crystal; symmetry; functional; remark; heat of formation [eV/atom]
Hf4S7Se; Cm; rev-vdW-DF2; doubtful: it includes the strain energy of another functional's geometry; -1.76
La2CuZn4Al3; P-4m2, tetragonal; PET-OMat-S (machine-learned potential); -; -0.38
NiV2Se6; C2/m, monoclinic; r2SCAN+rVV10; doubtful: it includes the strain energy of another functional's geometry; -0.61
In6GaAs2PSb4; Cm, monoclinic; BEEF-vdW; doubtful: it includes the strain energy of another functional's geometry; -0.12
Cu3AgMo2Te8; F222, orthorhombic; SG4; doubtful: it includes the strain energy of another functional's geometry; 0.01
TmFe2Si2; I4/mmm, tetragonal; r²SCAN; doubtful; -0.47
CoPt3Cu3; R3m, rhombohedral; PBEsol; -; 0.06
Sb4SeTe5; Imm2, orthorhombic; r²SCAN; -; 0.04